4H-SiC (space group P63mc), Al on Si's site next to P on Si's site, 4H polytype, charge 0, C1 symmetry, atom: the defect's P, with 4 C as neighbours; PBEsol at r²SCAN's lattice; highest single-atom vibrational wavenumber with all other atoms frozen: 534 cm^-1
cubic BN (boron nitride) (space group F-43m, No. 216), nearest-neighbor O_N–C_B pair, charge -1, Cs symmetry, atom: the defect's C, with 2 N and 1 B as neighbours; HSE06 at r²SCAN's lattice; highest single-atom vibrational wavenumber with all other atoms frozen: 1071 cm^-1
wurtzite AlN (space group P63mc), B on Al's site next to Ca on Al's site, charge 0, Cs symmetry, atom: the defect's B, with 3 N as neighbours; DFT-r2SCAN; highest single-atom vibrational wavenumber with all other atoms frozen: 949 cm^-1; second-highest vibrational wavenumber from the single-atom partial Hessian (all other atoms frozen): 779 cm^-1; Einstein wavenumber along the softest principal axis (all other atoms fixed): 647 cm^-1